DFT results

[r2SCAN] ZnCd2Mg2Se5 [#119]: volume per atom = 26.5 Å^3/atom